First-principles data

VPt2Se3Te3 (P31m) was studied in r2SCAN+D3(BJ), where its calculated E_g equals 0.0 eV.